tetragonal K2Mg2SbAs in P4mm, no. 99
functional: r2SCAN + SOC
valence-band spin splitting Δ_v: 0.00 meV
conduction-band spin splitting: 0.00 meV
conduction-band spin-splitting coefficient α: 0.16 eV Å

trigonal CsBiVI6 in P312, no. 149
functional: r2SCAN+U+rVV10
ab-plane effective electron mass: 2.3 m_e
electron effective mass along c: 2.5 m_e

monoclinic Na9LuSi4S12 in C2, no. 5
functional: DFT-r2SCAN
V/N: 21 A^3/atom

orthorhombic KLuFeO3 in Cmcm, no. 63
functional: DFT-HSE06
maximum absolute local magnetic moment on Fe (atomic-sphere integration): 3.12 Bohr magnetons

CsAgSiF6 in P312
functional: r2SCAN shifted to the HSE06 gap
threshold energy for direct absorption of 1 per micrometer: 7.44 eV
theoretical offset of the absorption onset above the band gap: 1.99 eV
threshold energy for direct absorption of 10 per micrometer: 8.59 eV
linear absorption coefficient (direct transitions, 589 nm): 0.00 per μm
ideal solar cell efficiency for a 0.5 μm thick absorber with direct absorption only: 0.0 %

K9BiP4S16 in P21212
functional: r2SCAN+rVV10
average Bader volume per K atom: 21.3 Å3
average Bader volume per Bi atom: 22.5 Å3
average Bader volume per P atom: 10.0 Å3
average Bader volume per S atom: 32.4 Å3

orthorhombic Ba2MgAlSi2 in Ibam, no. 72
functional: DFT-r2SCAN
Ba-site V_zz: 4.59 ×10²¹ V/m²
EFG asymmetry parameter η at the Ba site: 0.19
magnitude of e²qQ/h at the Ba site: 26.2 MHz
highest-frequency Ba NQR line: 13.2 MHz
Mg-site V_zz: -0.33 ×10²¹ V/m²
EFG asymmetry parameter η at the Mg site: 0.64

tetragonal Cs4PoO5 in I4, no. 79
functional: DFT-r2SCAN
hole effective mass m_h* in the (001) plane: 32 m_e